r2SCAN gives BiCuMg$_{30}$O$_{32}$ (No. 123) a 6s orbital population per Bi atom (occupied states) of 1.7, a barycentre of the filled part of the Bi 6s band referenced to the valence band edge E$_v$ of -9.92 eV, a 6p orbital population per Bi atom (occupied states) of 1.4, a barycentre of the filled part of the Bi 6p band referenced to the valence band edge E$_v$ of -7.67 eV, a 3d orbital population per Cu atom (occupied states) of 9.9 and a barycentre of the filled part of the Cu 3d band referenced to the valence band edge E$_v$ of -0.64 eV.
r2SCAN gives Hf$_2$Pt$_4$Zn$_3$ (No. 12) an interband ε$_2$ at 0.5 eV of 42, an interband ε$_2$ at 0.75 eV of 34, an interband ε$_2$ at 1 eV of 30, an interband ε$_2$ at 1.25 eV of 26, an interband ε$_2$ at 1.5 eV of 25 and an interband ε$_2$ at 2 eV of 25.
r2SCAN gives Cu$_2$Pt$_2$Zn$_7$ (No. 44) a C$_{abs}$/V of a small sphere in water (400–700 nm) of 19 μm²/μm³ and a C$_{abs}$/V of a small sphere in water (700–1350 nm) of 4.0 μm²/μm³.
r2SCAN gives Sc5CS4 (I4/mmm) a C$_{abs}$/V of a small sphere in water (400–700 nm) of 20 μm²/μm³ and a C$_{abs}$/V of a small sphere in water (700–1350 nm) of 20 μm²/μm³.